With GGA-PBE, we obtain for the (110) surface of Si3Ge2C3 (space group Fmm2) (4.7 Å film) (remark: doubtful: it includes the strain energy of another functional's geometry) a surface energy γ of 1.17 J/m².

Calculations on the (010) surface of marcasite FeTe2 (space group Pnnm) (15.2 Å film) with PET-OMat-S (machine-learned potential) yield a surface energy γ of 0.67 J/m².

Calculations on MoSi₆W₂(001) (space group C222) (6.6 Å thick film) with PET-OMAD-S+D3(BJ) (machine-learned potential) yield a surface energy γ of 2.93 J/m².

Calculations on rock-salt NiO(110) (7.2 Å thick film) with rev-vdW-DF2 (remark: doubtful: it includes the strain energy of another functional's geometry) yield a surface energy γ of 1.09 J/m².

Calculations on Al₂GeSiY₂(010) (space group Amm2) (8.0 Å thick film) with GGA-PBEsol yield a surface energy γ of 1.37 J/m².

With SCC-DFTB (tight binding), we obtain for the (111) surface of Ag (space group Fm-3m) (21.5 Å film) a surface energy γ of 1.05 J/m². In experiments on Ag (Fm-3m), the mean surface energy is 1.14 J/m² (crystal-vapour).

With GGA-PBE, we obtain for InY₂(101̄0) (space group P6₃/mmc) (13.8 Å thick film) (remark: doubtful: it includes the strain energy of another functional's geometry) a surface energy γ of 1.12 J/m².

Calculations on the (10-10) surface of HfN (space group P63/mmc) (8.2 Å film) with GGA-PBE yield a surface energy γ of 2.01 J/m².